Simulation summary

We ran HSE06 on SrB5C2N2H3 (space group Pc) and found that its calculated band gap E_g is 3.06 eV.
When Ca2NiRu2 (space group R-3m) is calculated with PBEsol, the density is 4.51 g/cm3, the decomposition energy (negative if stable) is 237 meV atom⁻¹ and the DOS at E_F is 0.81 per eV per atom.
When Sc2TaAlC2 (space group P63/mmc) is calculated with r2SCAN, the bulk modulus B_0 is 140 GPa.
We ran r2SCAN on Ca3Ta4O12F2 (space group R-3m) and found that its calculated band gap E_g is 4.01 eV.
We ran r2SCAN on a dilute O solute in Sc5Ti4N7 (space group C2/m) and found that its E_sol(O_N) is -6.73 eV, its enthalpy of solution of O substituting for N at the solubility limit is 0.27 eV and its relaxation volume of O on the N site is -1.6 Å³.
When Cd2PCl (space group I-42d) is calculated with r2SCAN, the cell volume per atom is 27.9 Å3/atom.
We ran r2SCAN on Na3LiMo6Se8 (space group R-3) and found that its bulk modulus B_0 is 47 GPa.
We ran r2SCAN+rVV10 on Na2TeO3 (space group P21/c) and found that its shear modulus of elasticity is 29 GPa and its Young's modulus of elasticity is 71 GPa.
When Ag2MoO4 (space group Pnnm) is calculated with r2SCAN+rVV10, the formation energy is -1.32 eV per atom. In experiments on Ag2MoO4 (Fd-3m), the formation enthalpy is -200.5 kcal/mol (298 K).
When Rb2Mg3Mo6O16 (space group P-3m1) is calculated with r2SCAN, the cell volume per atom is 12.6 Å3/atom.
When BaZnO2 (space group P3121) is calculated with r2SCAN, the density is 5.80 g/cm3, the decomposition energy (negative if stable) is -11 meV atom⁻¹ and the cohesive energy of the solid is 4.56 eV per atom.
When Al3RuO6 (space group C2) is calculated with r2SCAN, the density is 5.13 g/cm3, the decomposition energy (negative if stable) is 66 meV atom⁻¹ and the cohesive energy of the solid is 6.10 eV per atom.